Task: estimate the DFT (PBEsol) result for the band of the Si-O stretch of OH bonded to Si (mixed with the bend of OH bonded to Si; motion of the slab's own bonds; 3 modes per cell) at the reacting site before the step O-H* + Mo(NtBu)2(NMe2)2 → O-Mo(NtBu)2(NMe2)* + HNMe2 on hydroxylated (101) face of α-cristobalite SiO₂ with 4.9 OH nm⁻² present as single silanols (1.6 nm² cell).
Answer: average bond length for the stretching mode 1.642 Å

Q: What does optB88-vdW//rev-vdW-DF2 give for the O-transfer step from adsorbed RuO(CH₂CHCHCH₂) to the Ru(101̄1) surface, RuO(CH₂CHCHCH₂)* → Ru(CH₂CHCHCH₂)* + O* (remark: the same calculation in rev-vdW-DF2 missed its lab check)?
A: The intrinsic activation energy of the surface step, from the adsorbed reactant is 0.28 eV.

Task: estimate the hybrid DFT (HSE06) result for Y on Ge's site in zinc-blende GeSi in F-43m (remark: not checked against measurements).
Answer: max. stable charge state q 1 e and lower limit of the stable charge states -1 e

Q: What does ωB97M-V//ωB97X-D3(BJ) give for the gas-phase dissociative ionization e⁻ + AlMe2(dmp) → AlMe(dmp)⁺ + CH3 + 2 e⁻ (dmp: 3-dimethylaminopropyl) (remark: not checked against measurements)?
A: The thermochemical reaction threshold ΔE(0 K) is 8.32 eV.

Q: What does r²SCAN+rVV10 on rescaled rev-vdW-DF2 geometries give for one tungsten atom incorporated in MnP-type RhSi at the silicon lattice site 4.2 Å below the (011) surface terminated by silicon (axes b < a < c) (remark: the same calculation in rev-vdW-DF2 missed its lab check on pure metals; a whole plane shifted sideways, so it may depend on the slab's size)?
A: The W_Si defect formation energy with chemical potentials from solid W and solid Si is 3.63 eV.

Task: estimate the r²SCAN+rVV10 result for one triplet O2 molecule in vitreous Si₂N₂O (at one cell's bottleneck, in a ring of 6 Si, 5 N and 1 O atoms, centred 1.85 Å from the nearest atom of the undisturbed glass, closest contact O to N 2.36 Å, at the transition state) (remark: a learned potential made the glass; the search can miss sites where the gas takes an electron or reacts; for the intact gas, which may also react with the glass).
Answer: QTAIM charge of the molecule -0.23 e, integrated spin density on the molecule divided by the free-molecule value 0.89, bond length of the molecule 1.240 Å, maximum host-atom displacement 0.48 Å and host strain energy 1.11 eV

Task: estimate the HSE06 on r²SCAN geometries result for an O atom (bonded to 3 In and 1 Ga; 2.88 Å from the defect) at an O vacancy holding one H (charge -1; as H on metal; the missing O was bonded to 3 Ga; nearest metals Ga at 1.9 Å, Ga at 2.4 Å, Ga at 2.5 Å, Ga at 2.7 Å and Zn at 3.4 Å) in non-crystalline InGaZnO₄ formed by cooling at 3 kelvin per picosecond (remark: such values missed their lab check; a learned potential made the glass; it may ionize in a larger cell; metals trap two of the electrons, and in HSE06 such forms are almost never as stable as charge +1).
Answer: nuclear quadrupole coupling constant C_Q of ¹⁷O 2.31 MHz

Q: What does transition-state theory on r²SCAN+rVV10 give for one Kr atom in hydrogenated amorphous silicon carbonitride (SiCN:H) with 21% H (modelled as Si46N32C26H28) (at one cell's bottleneck, in a ring of 8 Si, 4 C and 4 N atoms, centred 1.57 Å from the nearest atom of the undisturbed glass, closest contact Kr to H 2.20 Å) (remark: not checked against measurements; the glass is a bond-switching model; uncertain by an order of magnitude or more; a real film may be far more permeable)?
A: The decimal logarithm of the permeability P (mol m⁻¹ s⁻¹ Pa⁻¹) of that simulation cell in the dilute-gas limit at 25 °C is -60.1, the decimal logarithm of the permeability P (mol m⁻¹ s⁻¹ Pa⁻¹) of that simulation cell in the dilute-gas limit at 200 °C is -43.2 and the decimal logarithm of the permeability P (mol m⁻¹ s⁻¹ Pa⁻¹) of that simulation cell in the dilute-gas limit at 400 °C is -34.7.

Q: What does PBEsol + Boltzmann transport with a constant mean free path give for Chevrel phase InMo6Se8 in R-3 (r2SCAN structure) (remark: not checked against measurements)?
A: The [ρ(B) − ρ(0)]/ρ(0) (orbital, B ⊥ J, mean of three axes, Bλ = 100 T nm) is 2.2 %, the [ρ(B) − ρ(0)]/ρ(0) (orbital, B ⊥ J, mean of three axes, Bλ = 1000 T nm) is 59 %, the longitudinal orbital MR ratio [ρ(B) − ρ(0)]/ρ(0) at Bℓ = 100 T nm, three-axis mean is 1.4 % and the longitudinal orbital MR ratio [ρ(B) − ρ(0)]/ρ(0) at Bℓ = 1000 T nm, three-axis mean is 36 %.

Task: estimate the transition-state theory on HSE06-D3(BJ)//r²SCAN+rVV10 result for butanethiol adsorbed on hydroxylated hexagonal La2O3(0001), with 10.0 OH per nm² (1.20 nm² cell) (remark: not checked against measurements; includes a rearrangement of the surface; the slab has a lower form; the surface has many forms, and lower ones may exist).
Answer: Arrhenius E_a for molecular desorption at 250 °C 0.91 eV, lg(k_des/s⁻¹), molecular desorption, T = 150 °C 6.8, lg(k_des/s⁻¹), molecular desorption, T = 250 °C 8.9, lg(k_des/s⁻¹), molecular desorption, T = 350 °C 10.2 and lg(k_des/s⁻¹), molecular desorption, T = 450 °C 11.2

Task: estimate the HSE06 on r²SCAN geometries result for cubic indium phosphide in #216 (under a constant hydrostatic pressure of 8 GPa, in shear on (111) along [11-2], other stresses relaxed, stress and strain counted from the hydrostatic state) (remark: not checked against measurements; a rough estimate, from a coarse k-mesh).
Answer: τ_ideal (est. at r2SCAN γ_peak) 3.68 GPa

Q: What does r²SCAN+rVV10 give for an adsorbed manganese cluster of 5 atoms on clean TiN(100) (lowest form found, unreacted with the surface) (remark: this method missed its lab check)?
A: The energy released per atom when isolated adatoms aggregate into the cluster (positive if exothermic) is 0.94 eV, the adatom detachment energy (one atom, final state an isolated adatom) is 1.29 eV, the per-atom atomisation energy of the adsorbed cluster into gas-phase atoms, leaving the clean slab is 2.55 eV and the E_frag (3 + 2 atoms, fragments adsorbed) is 2.03 eV.